the reaction HCOOH* → HCOO* + H* on Mo(110) precovered with 6.2 O per nm² (1.12 nm² cell) was studied in harmonic transition-state theory on r2SCAN+rVV10//rev-vdW-DF2 (remark: the same calculation in rev-vdW-DF2 missed its lab check on clean surfaces' barriers; the barrier may be too high, as the path starts above the reactants' lowest state), where its lg(k_rev/s⁻¹) at 300 °C, site-normalised, unit coverages equals -1.4.
RuO2* dissociation to RuO* + O* over the Ru/Si-terminated CsCl-type RuSi(110) slab was studied in harmonic transition-state theory on optB88-vdW//rev-vdW-DF2 (remark: the same calculation in rev-vdW-DF2 missed its lab check on barriers; the barrier may be too low, as DFT didn't follow the whole path; the barrier may be far too high, as the path may not begin at the reactant's lowest pose), where its lg(k_rev/s⁻¹) at 300 °C, site-normalised, unit coverages equals 5.6 and its log10 of the reactive sticking coefficient at 300 °C equals 0.0.